Computed values

At the PET-OMat-S (machine-learned potential) level, intermetallic TiMo2Ni [R-3m] (remark: without LO-TO splitting) shows a highest phonon wavenumber at q = 0 (without LO–TO splitting) of 259 cm^-1.
According to PET-OMat-S (machine-learned potential), Ti2Si3 [P-4c2] (remark: without LO-TO splitting) has a highest phonon wavenumber at q = 0 (without LO–TO splitting) of 417 cm^-1.
At the GGA-PBEsol level, Mg3Zn4Te7 (magnesium zinc telluride) [Cm] (in the unit cell of Cd3Zn4Te7) shows a calculated Eg^dir of 1.570 eV.
At the HSEsol level, ZrTiSn2Se2 (zirconium titanium tin selenide) [P4mm] shows an electronic DOS in a window of about ±0.2 eV centered on the Fermi energy of 0.230 states/eV per atom.